Si(110)–Er₃Si₅ interface, with interfacial W | r²SCAN | specific interface energy γ_i 0.53 J/m2